First-principles data

PBEsol run on Ni2ZrMg, (110) thin film, ~9 Å thick finished: mean density of states in a window of roughly ±0.2 eV centred on E_F = 0.717 states/eV per atom
r²SCAN run on Pt2MnTa (I4/mmm) finished: mean density of states in a window of roughly ±0.2 eV centred on E_F = 0.510 states/eV per atom, Fermi velocity averaged over the Fermi surface = 5.295 10⁵ m/s, degree of spin polarisation around E_F = -38.47 %, maximum local spin moment = 3.378 Bohr magnetons
PBEsol run on RhSr6Sb2(10-10) (P-62m), 22.5 Å thick finished: mean density of states in a window of roughly ±0.2 eV centred on E_F = 0.654 states/eV per atom
PBEsol run on La2AsBi(11-20) (R-3m), 8.9 Å thick finished: mean density of states in a window of roughly ±0.2 eV centred on E_F = 0.225 states/eV per atom
PBEsol run on Mn4HfP2(001) (P4_2/mnm), 9.0 Å thick finished: mean density of states in a window of roughly ±0.2 eV centred on E_F = 0.821 states/eV per atom
PBEsol+SOC run on TiFeSi (Pnma), (010) surface, 7.7 Å film finished: mean density of states in a window of roughly ±0.2 eV centred on E_F = 0.814 states/eV per atom, maximum local spin moment = 1.241 Bohr magnetons, maximum absolute local orbital moment = 0.041 Bohr magnetons
HSE06 run on Pd3Ca2(100) (P4/mbm), 10.5 Å thick finished: mean density of states in a window of roughly ±0.2 eV centred on E_F = 0.271 states/eV per atom
r²SCAN run on RhTa2(100) (I4/mcm), 12.5 Å thick finished: mean density of states in a window of roughly ±0.2 eV centred on E_F = 0.897 states/eV per atom
HSE06 run on RuPt (P4/mmm) finished: mean density of states in a window of roughly ±0.2 eV centred on E_F = 0.915 states/eV per atom, Fermi velocity averaged over the Fermi surface = 7.238 10⁵ m/s
r²SCAN run on Rb2TaCl6 (Fm-3m), (111) surface, 17.2 Å film finished: mean density of states in a window of roughly ±0.2 eV centred on E_F = 1.138 states/eV per atom
r²SCAN run on AlZnCuPd, (110) thin film, ca. 11 Å thick, outermost aluminum exchanged for indium finished: mean density of states in a window of roughly ±0.2 eV centred on E_F = 0.309 states/eV per atom
HSE06 run on Pd2Mg(001) (Pnma), 4.1 Å thick (remark: doubtful) finished: mean density of states in a window of roughly ±0.2 eV centred on E_F = 0.333 states/eV per atom